{"formula": "near-interface W vacancy in the amorphous HfO2/monolayer WS2 stack", "case": "3.1 Å into monolayer WS2 from interface 2, site bonded to 6 S", "xc": "TASK", "remark": "one site in one model; the carrier is trapped on other atoms nearby; not converged with the cell's size; the same calculation in HSE06 missed its lab check", "Fermi level at the +2/+1 charge-state crossover, relative to the monolayer WS2 VBM [eV]": 0.71, "Fermi level at the +1/-1 charge-state crossover, relative to the monolayer WS2 VBM [eV]": 0.45}